Calculated properties

| Crystal | Space group | Functional | Result |
|---|---|---|---|
| ErFeC2 | Amm2 | r2SCAN | principal EFG component V_zz at the Fe site -6.56 ×10²¹ V/m²; η of the EFG at Fe 0.75; principal EFG component V_zz at the C site 2.04 ×10²¹ V/m²; η of the EFG at C 0.65 |
| orthorhombic AgCo5Y12 | #71 | r2SCAN | average Co Bader charge -2.04 e; average Ag Bader charge -2.23 e |